1. gaseous TeO3, name: tellurium trioxide: ωB97M-V//ωB97X-D3(BJ) proportion of O 2p character in the extra electron's orbital in the optimised anion structure 70 %, proportion of Te 5s character in the extra electron's orbital in the optimised anion structure 12 %, proportion of Te 5p character in the extra electron's orbital in the optimised anion structure 12 %, portion of the geometry-optimised anion's extra-electron orbital falling outside the shells occupied in the free atoms 6 %, RMS radius of the excess-electron orbital in the relaxed anion 1.8 Å
2. gaseous PbOCl2, name: dichlorooxolead: ωB97M-V//ωB97X-D3(BJ) proportion of O 2p character in the extra electron's orbital in the optimised anion structure 94 %, RMS radius of the excess-electron orbital in the relaxed anion 1.1 Å
3. gaseous TeO2F2, name: difluorodioxotellurium: ωB97M-V//ωB97X-D3(BJ) proportion of O 2p character in the extra electron's orbital in the optimised anion structure 40 %, proportion of F 2p character in the extra electron's orbital in the optimised anion structure 20 %, proportion of Te 5s character in the extra electron's orbital in the optimised anion structure 19 %, proportion of Te 5p character in the extra electron's orbital in the optimised anion structure 16 %, portion of the geometry-optimised anion's extra-electron orbital falling outside the shells occupied in the free atoms 5 %, RMS radius of the excess-electron orbital in the relaxed anion 1.9 Å
4. gaseous ClO, name: chlorine monoxide: ωB97M-V//ωB97X-D3(BJ) proportion of O 2p character in the extra electron's orbital in the optimised anion structure 75 %, proportion of Cl 3p character in the extra electron's orbital in the optimised anion structure 22 %, RMS radius of the excess-electron orbital in the relaxed anion 1.3 Å